DFT results

Ti4N4SO [Cm, #8], under +3.38% shear between [001] and [010] by PBEsol → strain energy 1.046 meV per atom, shear stress τ 0.597 GPa
rock-salt PbTe [Fm-3m], +1.5% uniaxial strain along [111], other dimensions held by PBE → strain energy 1.385 meV per atom, uniaxial stress (tension positive) 0.841 GPa
Si2GeO6 [C222, #21], +2% biaxial strain in (001), no Poisson relaxation by PBE → strain energy 8.184 meV per atom, direction-averaged in-plane stress σ_ip (positive for tension) 4.677 GPa
Ru4GeSi3 [R3], -0.75% uniaxial strain along [0001] by r2SCAN → strain energy 0.825 meV per atom, uniaxial stress (tension positive) -2.595 GPa
ordered In0.25Ga0.75As0.75Sb0.25 [Amm2, #38], under +1.5% shear between [010] and [100] by PBEsol → strain energy 0.399 meV per atom, shear stress τ 0.335 GPa
YNi4B [P6/mmm], +1.2% biaxial strain in the (10-10) plane by PET-OMAD-S (machine-learned potential) → strain energy 3.208 meV per atom, direction-averaged in-plane stress σ_ip (positive for tension) 3.495 GPa
Ni2GaBi [Pmn2_1, #31], biaxial ε_∥ = +0.8%, (001) plane by MACE-MPA-0 (machine-learned potential) → strain energy 0.564 meV per atom, direction-averaged in-plane stress σ_ip (positive for tension) 0.706 GPa
CoPd [C2/m, #12], biaxial ε_∥ = +1%, (100) plane by PET-OMat-S (machine-learned potential) → strain energy 2.361 meV per atom, direction-averaged in-plane stress σ_ip (positive for tension) 2.670 GPa
Be12Pt [I4/mmm], +1.5% uniaxial strain along [001] by CHGNet 0.3.0 (machine-learned potential) → strain energy 0.734 meV per atom, uniaxial stress (tension positive) 1.746 GPa
indium monoselenide [R3m, #160], biaxial ε_∥ = +1.5%, (0001) plane by PBE+D3 → strain energy 2.845 meV per atom, direction-averaged in-plane stress σ_ip (positive for tension) 1.005 GPa
ordered Mg0.4Zn0.6O [C2/m, #12], under +3% shear between [010] and [100] by rigid-ion Morse (force field) → strain energy 3.004 meV per atom, shear stress τ 3.473 GPa
ordered W0.2Mo0.8 [Fmmm, #69], under +3.6% shear between [001] and [010] by PET-OMAD-S (machine-learned potential) → strain energy 7.560 meV per atom, shear stress τ 4.394 GPa
PbFCl-type SrFBr, under +5.4% shear between [001] and [110] by MACE-MPA-0 (machine-learned potential) (remark: doubtful: it relaxed to a cell whose proportions differ from the given one's by over 8%) → strain energy 4.428 meV per atom, shear stress τ 1.148 GPa
Cd3Hg3S5Se [P3m1, #156], biaxial ε_∥ = -3%, (0001) plane by PET-OMAD-S (machine-learned potential) → strain energy 13.08 meV per atom, direction-averaged in-plane stress σ_ip (positive for tension) -2.736 GPa
ordered SnGe1.5Si0.5N4 [Cm, #8], +1.5% biaxial strain in (001), no Poisson relaxation by r2SCAN → strain energy 8.608 meV per atom, direction-averaged in-plane stress σ_ip (positive for tension) 8.171 GPa
Zr11VO24 [Pmm2, #25], biaxial ε_∥ = +1%, (001) plane by CHGNet 0.3.0+D3(BJ) (machine-learned potential) → strain energy 2.908 meV per atom, direction-averaged in-plane stress σ_ip (positive for tension) 4.075 GPa